{"compound": "amorphous phase of In-Ga-Zn-O with 2:1:2 cation stoichiometry", "system": "O atom (bonded to 1 Ga and 3 Zn; 2.95 Å from the defect) at an O vacancy holding one H (charge +1; as H on metal; the missing O was bonded to 1 In, 1 Ga and 2 Zn; nearest metals Zn at 2.0 Å, Zn at 2.0 Å, Ga at 2.2 Å, In at 2.9 Å and Zn at 3.1 Å)", "method": "LAK on r2SCAN geometries", "remark": "such values missed their lab check; a learned potential made the glass; includes a lasting rearrangement of the glass", "quadrupole coupling C_Q of ¹⁷O [MHz]": -2.18}
{"compound": "amorphous InGaZnO4 of low density (4.75 g/cm³)", "system": "O atom (bonded to 2 In and 1 Ga; 3.40 Å from the defect) at an O vacancy (charge +2; the missing O was bonded to 3 In and 1 Ga; nearest metals In at 2.0 Å, Ga at 2.2 Å, In at 2.4 Å, In at 2.8 Å and Zn at 3.5 Å)", "method": "HSE06 on r2SCAN geometries", "remark": "such values missed their lab check; a learned potential made the glass", "quadrupole coupling C_Q of ¹⁷O [MHz]": 3.99}
{"compound": "amorphous phase of In-Ga-Zn-O with 1:3:2 cation stoichiometry", "system": "O atom (bonded to 2 In, 1 Ga and 1 Zn; 2.57 Å from the defect) at interstitial H (charge -1; as H on metal; nearest metals In at 1.8 Å, Zn at 2.0 Å, In at 2.8 Å, Ga at 2.9 Å and Zn at 3.2 Å)", "method": "LAK on r2SCAN geometries", "remark": "such values missed their lab check; a learned potential made the glass; usually not the lowest form at this charge", "quadrupole coupling C_Q of ¹⁷O [MHz]": 3.63}
{"compound": "amorphous InGaO_x (In/Ga = 3/1)", "system": "O atom (bonded to 1 In and 2 Ga; 3.00 Å from the defect) at an O vacancy holding two H (charge 0; as two H on metals; the missing O was bonded to 1 In and 2 Ga; nearest metals Ga at 1.9 Å, Ga at 2.0 Å, In at 2.3 Å, In at 3.2 Å and Ga at 3.2 Å)", "method": "HSE06 on r2SCAN geometries", "remark": "such values missed their lab check; a learned potential made the glass", "quadrupole coupling C_Q of ¹⁷O [MHz]": 4.61}
{"compound": "amorphous phase of In-Ga-Zn-O with 2:1:1 cation stoichiometry", "system": "O atom (bonded to 2 In and 1 Ga at 1.84 to 2.18 Å), defect-free, melt-quenched sample 6", "method": "r2SCAN with semicore states", "remark": "such values missed their lab check; a learned potential made the glass", "quadrupole coupling C_Q of ¹⁷O [MHz]": 5.45}
{"compound": "amorphous phase of In-Ga-Zn-O with 3:1:1 cation stoichiometry", "system": "O atom (bonded to 1 In and 2 Zn; 3.42 Å from the defect) at interstitial H (charge -1; as H on metal; nearest metals Zn at 1.7 Å, In at 1.9 Å, Zn at 2.5 Å, Ga at 3.0 Å and In at 3.1 Å)", "method": "HSE06 on r2SCAN geometries", "remark": "such values missed their lab check; a learned potential made the glass; usually not the lowest form at this charge", "quadrupole coupling C_Q of ¹⁷O [MHz]": 3.18}
{"compound": "amorphous In-Ga-Zn oxide (In:Ga:Zn = 4:2:3)", "system": "O atom (bonded to 1 In and 3 Zn; 2.56 Å from the defect) at an O vacancy holding two H (charge 0; as two H on metals; the missing O was bonded to 3 In; nearest metals In at 1.9 Å, In at 2.2 Å, In at 2.3 Å, Zn at 2.9 Å and Zn at 3.2 Å)", "method": "r²SCAN", "remark": "such values missed their lab check; a learned potential made the glass", "quadrupole coupling C_Q of ¹⁷O [MHz]": -2.32, "field-gradient asymmetry η": 0.17}
{"compound": "amorphous In-Zn oxide (In:Zn = 1:1)", "system": "O atom (bonded to 2 In and 2 Zn at 1.93 to 2.26 Å), defect-free, quenched sample 2", "method": "r²SCAN", "remark": "such values missed their lab check; a learned potential made the glass", "quadrupole coupling C_Q of ¹⁷O [MHz]": 2.50, "field-gradient asymmetry η": 0.32}
{"compound": "amorphous In2O3", "system": "O atom (bonded to 3 In at 2.12 to 2.17 Å), defect-free, melt-quenched sample 3", "method": "HSE06 on r2SCAN geometries", "remark": "such values missed their lab check; a learned potential made the glass", "quadrupole coupling C_Q of ¹⁷O [MHz]": 4.32}
{"compound": "amorphous InZnO_x (In/Zn = 1/2)", "system": "O atom (bonded to 2 In and 2 Zn; 3.51 Å from the defect) at an O vacancy (charge 0; the missing O was bonded to 2 In and 2 Zn; nearest metals In at 2.0 Å, Zn at 2.0 Å, Zn at 2.1 Å, In at 2.4 Å and Zn at 3.4 Å)", "method": "r²SCAN", "remark": "such values missed their lab check; a learned potential made the glass; it may ionize in a larger cell", "quadrupole coupling C_Q of ¹⁷O [MHz]": 2.06, "field-gradient asymmetry η": 0.47}
{"compound": "amorphous InZnO_x (In/Zn = 5/1)", "system": "O atom (bonded to 4 In at 2.04 to 2.43 Å), defect-free, melt-quenched sample 1", "method": "HSE06 on r2SCAN geometries", "remark": "such values missed their lab check; a learned potential made the glass", "quadrupole coupling C_Q of ¹⁷O [MHz]": 3.33}
{"compound": "amorphous InGaO_x (In/Ga = 1/2)", "system": "O atom (neighbours Ga at 1.89 Å (which has 5 O), Ga at 1.93 Å (5 O), In at 2.05 Å (4 O); 3.0 Å from the defect) at an O vacancy holding two H (charge 0; as two H on metals; the missing O was bonded to 1 In and 2 Ga; nearest metals Ga at 1.9 Å, In at 2.4 Å, In at 3.1 Å, Ga at 3.3 Å and Ga at 3.4 Å)", "method": "LAK on r2SCAN geometries", "remark": "such values missed their lab check; a learned potential made the glass; includes a lasting rearrangement of the glass", "quadrupole coupling C_Q of ¹⁷O [MHz]": 2.94, "field-gradient asymmetry η": 0.42}
{"compound": "amorphous phase of In-Ga-Zn-O with 4:1:1 cation stoichiometry", "system": "O atom (bonded to 1 In, 1 Ga and 2 Zn at 1.92 to 2.18 Å), defect-free, melt-quenched sample 3", "method": "r²SCAN", "remark": "such values missed their lab check; a learned potential made the glass", "quadrupole coupling C_Q of ¹⁷O [MHz]": -1.84, "field-gradient asymmetry η": 0.76}
{"compound": "amorphous phase of In-Ga-Zn-O with 2:1:3 cation stoichiometry", "system": "O atom (neighbours Zn at 1.91 Å (which has 4 O), Zn at 1.91 Å (4 O), Zn at 1.96 Å (4 O), Zn at 2.30 Å (5 O); 2.58 Å from the defect) at an O vacancy (charge +2; the missing O was bonded to 1 In and 2 Zn; nearest metals Zn at 2.2 Å, Zn at 2.3 Å, In at 2.4 Å, Zn at 3.1 Å and In at 3.1 Å)", "method": "r²SCAN", "remark": "such values missed their lab check; a learned potential made the glass", "quadrupole coupling C_Q of ¹⁷O [MHz]": 4.36, "field-gradient asymmetry η": 0.37}
{"compound": "amorphous Ga2O3", "system": "O atom (bonded to 3 Ga; 2.70 Å from the defect) at an O vacancy holding one H (charge -1; as H on metal; the missing O was bonded to 3 Ga; nearest metals Ga at 1.3 Å, Ga at 1.6 Å, Ga at 2.6 Å, Ga at 3.5 Å and Ga at 3.5 Å)", "method": "LAK on r2SCAN geometries", "remark": "such values missed their lab check; a learned potential made the glass; metals trap two of the electrons, and in HSE06 such forms are almost never as stable as charge +1", "quadrupole coupling C_Q of ¹⁷O [MHz]": 4.74}
{"compound": "amorphous In-Ga-Zn oxide (In:Ga:Zn = 1:1:4)", "system": "O atom (neighbours Zn at 1.96 Å (which has 4 O), Zn at 2.04 Å (5 O), In at 2.07 Å (5 O), Zn at 2.08 Å (4 O); 2.49 Å from the defect) at interstitial H (charge -1; as H on metal; nearest metals Ga at 1.5 Å, Ga at 2.3 Å, Zn at 2.5 Å, Zn at 3.0 Å and Ga at 3.1 Å)", "method": "r²SCAN", "remark": "such values missed their lab check; a learned potential made the glass; usually not the lowest form at this charge", "quadrupole coupling C_Q of ¹⁷O [MHz]": 3.86, "field-gradient asymmetry η": 0.56}